amorphous In-Ga-Zn oxide (In:Ga:Zn = 3:2:1), In atom (neighbours O at 2.06, 2.17, 2.22, 2.24 and 2.40 Å; H at 1.80 Å; nearest metal Ga at 3.20 Å; 1.8 Å from the defect) at an O vacancy holding one H (charge +1; as H on metal; the missing O was bonded to 2 In and 2 Ga; nearest metals In at 2.0 Å, Ga at 2.3 Å, In at 2.3 Å, Ga at 2.4 Å and In at 2.9 Å) by LAK ΔSCF on r2SCAN geometries (remark: not checked against measurements; a learned potential made the glass; without the cell's charged background, about 0.2 eV higher per unit of positive charge) => In 3d BE shift vs. mean In BE of the defect-free film 0.00 eV
(Y, P) co-doped rutile TiO2 with 1 Y and 1 P on Ti sites in 8 formula units, energetically most favorable arrangement found, stress-free (P1), referred to the ideal rutile cell with a ≤ b by LDA (remark: not checked against measurements) => a 4.571 Å, lattice constant b 4.702 Å, c lattice parameter 2.988 Å, volume per formula unit 32.07 Å3, maximum absolute deviation of the lattice angles α, β, γ from 90° 2.0 °
isolated neutral Ni–Zr diatomic system, energies in the center-of-mass system, collision at zero impact parameter, lowest state found by scalar-relativistic LDA (remark: not checked against measurements) => classical turning point at 1000 eV 0.598 Å, classical turning point at 3000 eV 0.4179 Å
2H-AlN, magnesium-on-aluminum substitution (MgAl) by r2SCAN => number of singly occupied orbitals in the 0 charge state 1, number of singly occupied orbitals in the -1 charge state 0.0
gaseous Se(iPr)Cl, name: chloro(isopropyl)selenium by binary-encounter-Bethe (BEB) theory on Hartree-Fock orbitals with an ωB97M-V threshold (remark: not checked against measurements) => maximum of the total ionization cross section σ_ion(E) for electron collisions 15.1 Å², position of the maximum in the electron ionisation cross-section 70 eV
fifth transition state in the aqueous cleavage of the Si-O bond of SiF3-OSi(OH)3 (a cluster model of SiO2) by H2PO4⁻, 3 further explicit waters, etchant at 1 mol/L, associative path; at this point: Si-O breaks by B3LYP-D4/C-PCM => silicon–oxygen separation along the bond to the leaving group 2.482 Å, modulus of the imaginary frequency ωi 34 1/cm
Si(100)-(2×1) with Br-saturated dimers (1 Br on each dimer Si), one impact of a neutral 50 eV Ar atom, incident along the normal, aimed at a point 0.1 Å from the highest atom, which is Br, on a line that passes 0.10 Å from Br 2.1 Å above the top and 0.70 Å from Si at the top, slab at 0 K, depths below the host's highest atom, negative above it by r2SCAN molecular dynamics (remark: one trajectory, not a mean) => depth z of the projectile 43.5 fs into the simulation -4.44 Å
aqueous-phase reaction of the F⁻ ion with the hydrogen-terminated Si10 cage that cleaves the Si(OH)2-Si bond at an edge site representing the (100) surface, explicit solvation by 3 further H2O, 1 mol dm⁻³ etchant, by an associative mechanism by ωB97M-V/SMD//B3LYP-D4 (remark: this method missed its lab check; the change with temperature is unreliable) => Gibbs free energy barrier at 80 °C (largest rise from the reactants or any preceding minimum) 44.9 kJ mol⁻¹, per-bond log10 TST rate (rate in s⁻¹) for 1 M etchant at T = 80 °C 6.2